| compound | case | functional | remark | nearest-neighbor P-Sn distance (charge state 0) [Å] | off-centre displacement of the P atom at charge 0 [Å] |
|---|---|---|---|---|---|
| tetragonal rutile stannic oxide | P_O center | HSE | this charge state isn't settled | 2.33 | 0.41 |